DFT results

When the (101) facet of BaThRu4B4 (F222, no. 22) is calculated with r²SCAN, the E_surf is 1.45 J m-2.
We ran r²SCAN+rVV10 on the (310) facet of Zr3SnB (Pm-3m, no. 221) and found that its E_surf is 2.01 J m-2.